{"formula": "amorphous Ga-Zn oxide (Ga:Zn = 1:5)", "case": "O atom (bonded to 1 Ga and 2 Zn; 3.10 Å from the defect) at an O vacancy (charge 0; the missing O was bonded to 1 Ga and 2 Zn; nearest metals Ga at 1.6 Å, Zn at 1.7 Å, Zn at 2.4 Å, Zn at 2.8 Å and Zn at 2.8 Å)", "xc": "HSE06 on r2SCAN geometries", "remark": "such values missed their lab check; a learned potential made the glass", "C_Q(¹⁷O) [MHz]": -4.30}
{"formula": "In-Ga-Zn oxide (amorphous, 3:1:2 metal atomic ratio)", "case": "Ga atom (bonded to 4 O; 3.07 Å from the defect) at an O vacancy holding one H (charge +1; as H on metal; the missing O was bonded to 2 In and 2 Zn; nearest metals Zn at 1.9 Å, In at 2.1 Å, In at 2.9 Å, Zn at 3.1 Å and Ga at 3.1 Å)", "xc": "r²SCAN", "remark": "such values missed their lab check; a learned potential made the glass", "nuclear quadrupole coupling constant C_Q of ⁷¹Ga [MHz]": 15.6, "asymmetry parameter of the nuclear quadrupole interaction": 0.86}
{"formula": "SiH2N(C(CH3)(NCH(CH3)2))(CH(CH3)2)* decomposition to SiH2* and iPr-amd* on NiSi(111) with Ni/Si termination", "case": "iPr-amd: N,N'-diisopropylacetamidinate", "xc": "rev-vdW-DF2", "remark": "not checked against measurements", "ΔrE for separately adsorbed species [eV]": -0.41}
{"formula": "cubic dysprosium oxide (Dy2O3)", "sg": "#206", "case": "interstitial As", "xc": "HSE06", "remark": "a lower state may be missing; this method missed its lab check", "maximum stable charge state [e]": 5, "lowest stable net charge [e]": -3}
{"formula": "gaseous LiCl", "case": "name: lithium chloride", "xc": "ωB97M-V//ωB97X-D3(BJ)", "lithium 2s content of the orbital containing the added electron in the relaxed negative ion [%]": 74, "excess-electron MO fraction outside the free atoms' occupied AO shells (optimized anion) [%]": 23, "rms radius of the anion orbital holding the extra electron after geometry relaxation [Å]": 3.4}
{"formula": "added indium atom in borosilicate glass with B:Si = 4:15", "case": "charge state q = +2, electron chemical potential at midgap, average over the cells' most stable sites", "xc": "HSE06 on r2SCAN geometries", "remark": "not checked against measurements; the glass is a bond-switching model", "E_sol (ref. free In atom) [eV]": 1.33}
{"formula": "electron-attachment-induced fragmentation of vapor-phase IrO2Cl into IrO2⁻ and neutral Cl", "xc": "B2GP-PLYP-D3(BJ)//ωB97X-D3(BJ)", "remark": "not checked against measurements", "0 K thermochemical limit for the reaction [eV]": 0.11}
{"formula": "amorphous InGaZnO4", "case": "O atom (bonded to 2 In and 1 Zn; 3.64 Å from the defect) at an O vacancy holding one H (charge +1; as H on metal; the missing O was bonded to 3 In and 1 Zn; nearest metals In at 2.1 Å, In at 2.3 Å, In at 2.4 Å, Zn at 2.4 Å and Zn at 3.0 Å)", "xc": "r²SCAN", "remark": "not checked against measurements; a learned potential made the glass; without the cell's charged background, about 0.2 eV higher per unit of positive charge; with the core hole its sign may differ", "initial-state O 1s core-level binding energy shift relative to the O average in the defect-free film [eV]": -0.53, "initial-state oxygen 1s core-electron binding energy minus that of the same atom without the defect [eV]": 0.09}
{"formula": "orthorhombic In4PtSr", "sg": "#63", "case": "at the r2SCAN equilibrium geometry, lattice constants ordered a < c < b", "xc": "LAK + Boltzmann transport with a constant mean free path", "remark": "the same calculation in r2SCAN missed its lab check", "1/(e·abs(mean RH)) at 295 K [×10²² cm⁻³]": 5.81, "Hall mobility at 295 K normalized to a 1 nm mean free path [cm² V⁻¹ s⁻¹]": 0.585}
{"formula": "single gas-phase pair of neutral Lu and Ir atoms", "case": "collision: head-on, energy: CM frame, electronic state: lowest found", "xc": "scalar-relativistic Hartree-Fock", "remark": "not checked against measurements; lacks spin-orbit coupling, which matters here", "turning-point distance for a collision energy of 1 eV [Å]": 1.977, "turning-point distance for a collision energy of 3 eV [Å]": 1.833, "turning-point distance for a collision energy of 10 eV [Å]": 1.638, "turning-point distance for a collision energy of 30 eV [Å]": 1.437, "turning-point distance for a collision energy of 100 eV [Å]": 1.199}
{"formula": "gas-phase dissociative electron attachment e⁻ + CuCl(CNMe) → Cu(CNMe) + Cl⁻", "case": "CNMe: methyl isocyanide", "xc": "ωB97M-V//ωB97X-D3(BJ)", "remark": "not checked against measurements", "0 K thermochemical limit for the reaction [eV]": 1.68}
{"formula": "In-Ga-Zn oxide (amorphous, 10:1:1 metal atomic ratio)", "case": "O atom (bonded to 4 In; 3.79 Å from the defect) at an O vacancy holding one H (charge +1; as H on metal; the missing O was bonded to 3 In; nearest metals In at 2.0 Å, In at 2.3 Å, In at 2.4 Å, In at 3.1 Å and In at 3.6 Å)", "xc": "r²SCAN", "remark": "such values missed their lab check; a learned potential made the glass", "C_Q(¹⁷O) [MHz]": -2.91, "asymmetry parameter of the nuclear quadrupole interaction": 0.38}
{"formula": "Rh(EtCp)(CO) adsorbed on Rh(111)", "xc": "rev-vdW-DF2", "nearest-neighbour distance from adsorbate Rh to surface Rh [Å]": 2.57, "closest C(ads)–Rh(surf) contact [Å]": 1.94, "max. C-C bond length (adsorbate) [Å]": 1.52, "largest Rh-C bond length inside the adsorbate [Å]": 2.27, "d(C–O) in the adsorbate [Å]": 1.18}
{"formula": "PCl3 on mono-H-terminated Si(100)-(2×1), both dimer atoms carrying one H each", "case": "coverage 0.85 per nm², reacted: split into PCl2 (on Si) and Cl (on Si), 1 P-Cl bond opened", "xc": "rev-vdW-DF2//r2SCAN+rVV10", "remark": "not checked against measurements; other products may be lower", "reactive adsorption energy from the gas (negative if exothermic) [eV]": -0.94}
{"formula": "the gas-phase reaction Cr(CO)5(PH3) → Cr(CO)5 + PH3", "xc": "a collision-limit estimate on CCSD(T)//PBE0-D3(BJ)", "remark": "not checked against measurements; the program warned about an electronic state", "maximum possible log10 k∞ at 200 °C, k∞ in s⁻¹": 1.1, "maximum possible log10 k∞ at 300 °C, k∞ in s⁻¹": 4.1, "maximum possible log10 k∞ at 400 °C, k∞ in s⁻¹": 6.2}
{"formula": "interstitial O in amorphous Ga-Zn oxide (Ga:Zn = 5:1)", "case": "at a site where it rests at charge 0 as a peroxide ion, with O bonded to Zn at 2.05 Å, Ga at 2.11 Å, Ga at 2.34 Å, and O bonded to Ga at 1.83 Å", "xc": "r²SCAN", "remark": "a learned potential made the glass; not checked against measurements, and a related check on crystals missed; a single hole may be bound too weakly; one site in one model", "E_CBM - E(0/−) [eV]": 1.34, "E_CBM - E(−/2−) [eV]": 1.45, "E(0/−) - E_VBM [eV]": 0.92, "E(−/2−) - E_VBM [eV]": 0.81}
{"formula": "interstitial molecular N2 in amorphous In-Ga-Zn-O with In:Ga:Zn of 1:1:2", "case": "net charge 0, intact N2 molecule, not metal-bound at either N", "xc": "r²SCAN", "remark": "a learned potential made the glass", "N–N bond length [Å]": 1.096, "highest local vibrational mode frequency of the defect (harmonic, frozen host) [cm-1]": 2372, "mean Bader charge on those nitrogen atoms [e]": -0.04}
{"formula": "uncovered TiN(100) vs. amorphous Si3N4 functionalized with NH2 at 4.3/nm² and NH at 4.3/nm²", "case": "initial uptake of (benzene)(1,3-cyclohexadiene)ruthenium after the inhibitor aniline (100 Pa; a layer with a one-molecule gap in each cell wherever it stays), precursor gas at 10 Pa", "xc": "transition-state theory on optB88-vdW//r2SCAN+rVV10 (no better than guessing on published processes)", "remark": "r2SCAN+rVV10 missed its lab check on sticking probabilities; first steps on ideal surfaces, not a film's selectivity; one patch of a glass that a learned potential made; the limits are for a further step that takes 1 s or no time; the slab has a lower form; this approach missed its lab check on selectivity; uptake on Si3N4 may be too low; uptake on TiN(100) is rough", "lower limit of log10 of the uptake rate on TiN(100) over that on Si3N4 at 150 °C": -12.3, "lower limit of log10 of the uptake rate on TiN(100) over that on Si3N4 at 250 °C": -10.0, "lower limit of log10 of the uptake rate on TiN(100) over that on Si3N4 at 350 °C": -8.4, "upper estimate of the log10 relative uptake rate, TiN (100) versus Si3N4, at 150 °C": -6.9, "upper estimate of the log10 relative uptake rate, TiN (100) versus Si3N4, at 250 °C": -2.9, "upper estimate of the log10 relative uptake rate, TiN (100) versus Si3N4, at 350 °C": -1.0}
{"formula": "H loss from adsorbed C2H5 to give C2H4* and H* on β-Mo2N(001) with Mo/N termination", "xc": "rev-vdW-DF2", "C–H distance in the transition state, breaking bond [Å]": 1.57, "absolute value of the transition-state imaginary frequency, frozen slab [cm-1]": 926, "net adsorbate charge at the transition state from Bader analysis [e]": -0.56, "zero-point energy correction to the forward activation energy [eV]": -0.14}
{"formula": "gas-phase dissociative electron attachment e⁻ + SiMe(NC4H8) → Si(NC4H8)⁻ + CH3", "case": "ligand: pyrrolidino", "xc": "B2GP-PLYP-D3(BJ)//ωB97X-D3(BJ)", "remark": "not checked against measurements; a ground state's spin is unsure", "0 K thermochemical limit for the reaction [eV]": 2.89}
{"formula": "amorphous Ga2O3", "case": "Ga atom (bonded to 4 O and 1 H; to 5 O without the defect; 1.85 Å from the defect) at an O vacancy holding one H (charge +1; as H on metal; the missing O was bonded to 3 Ga; nearest metals Ga at 1.8 Å, Ga at 1.8 Å, Ga at 2.6 Å, Ga at 3.1 Å and Ga at 3.4 Å)", "xc": "r²SCAN", "remark": "such values missed their lab check; a learned potential made the glass", "nuclear quadrupole coupling constant C_Q of ⁷¹Ga [MHz]": -13.7, "asymmetry parameter of the nuclear quadrupole interaction": 0.57}
{"formula": "gaseous Zr(NH2)3(NMe2)", "case": "name: triamido(dimethylamido)zirconium", "xc": "PBE0-D3(BJ)//ωB97X-D3(BJ)", "remark": "not checked against measurements", "vertical ionization energy [eV]": 7.79, "first adiabatic ionization energy [eV]": 6.92}
{"formula": "one added water molecule (whole or as two hydroxyls) in amorphous In-Zn oxide (In:Zn = 1:2)", "case": "Fermi level at the conduction band minimum, against water vapour", "xc": "DD-PBE0", "remark": "a learned potential made the glass; not checked against measurements, and a related check on crystals missed; without dispersion", "standard deviation over sites beside voids of the formation energy (charge 0, as two hydroxyls) [eV]": 0.35, "standard deviation over sites beside voids of the formation energy (charge 0, as a whole molecule) [eV]": 0.27}
{"formula": "Heusler AlHfCu2", "sg": "#225", "case": "no grain boundaries, completely diffuse surface scattering, orientation average", "xc": "RPBE + a Boltzmann size-effect model", "remark": "not checked against measurements; its bulk resistivity comes from a calculation that missed its lab check", "295 K resistivity of a square nanowire, 5 nm × 5 nm cross-section [μΩ-cm]": 37.6, "295 K resistivity of a square nanowire, 10 nm × 10 nm cross-section [μΩ-cm]": 25.1, "295 K resistivity of a square nanowire, 20 nm × 20 nm cross-section [μΩ-cm]": 19.0, "295 K resistivity of a square nanowire, 50 nm × 50 nm cross-section [μΩ-cm]": 15.5}